With DFT-PBEsol, we obtain for TaScMg2O6 [R3] an incompressibility of 170 GPa.